DFT results

Task: estimate the r2SCAN result for Zn2TiO4 (P4322).
Answer: formation energy -2.36 eV per atom
In experiments on it, the formation enthalpy is -1649.8 kJ/mol (tetragonal, 298 K).

Task: estimate the r2SCAN result for rhombohedral IrKS2 (R-3m).
Answer: formation energy -0.88 eV per atom

Task: estimate the r2SCAN+rVV10 result for triclinic Ga2BaGeS6 (P1) (no spin).
Answer: formation energy -1.12 eV per atom

Task: estimate the r2SCAN result for CeNi2B2N (I4/mmm).
Answer: formation energy -0.82 eV per atom

Task: estimate the HSE06 result for tetragonal CuBaTeF (P4/nmm).
Answer: formation energy -2.14 eV per atom

Q: What does r2SCAN+rVV10 give for Ta2RhIrSn2 (Pmmn)?
A: The formation energy is -0.28 eV per atom.

Q: What does r2SCAN give for monoclinic Mn3CrLi5Sb4 (Cm)?
A: The formation energy is -0.46 eV per atom.

Task: estimate the HSE06 result for FeCrF6 (P21/c).
Answer: formation energy -2.87 eV per atom

Q: What does r2SCAN give for tetragonal Ga2CuSe4 (P-42m)?
A: The formation energy is -0.54 eV per atom.

Task: estimate the r2SCAN+U result for trigonal VFe5Li3F18 (P321).
Answer: formation energy -2.79 eV per atom

Task: estimate the r2SCAN+rVV10 result for monoclinic AlPd2NaO6 (C2).
Answer: formation energy -1.47 eV per atom

Task: estimate the HSE06 result for orthorhombic BaS2O7 (Imm2).
Answer: formation energy -1.79 eV per atom

Task: estimate the r2SCAN+rVV10 result for monoclinic Au3AgI4 (C2/m).
Answer: formation energy -0.08 eV per atom

Task: estimate the r2SCAN result for NiRuAs (P4/nmm).
Answer: formation energy -0.14 eV per atom

Q: What does rev-vdW-DF2 give for trigonal BSF (P-3m1)?
A: The formation energy is -1.51 eV per atom.

Task: estimate the PBEsol result for hexagonal MoB3 (P-6m2).
Answer: formation energy -0.32 eV per atom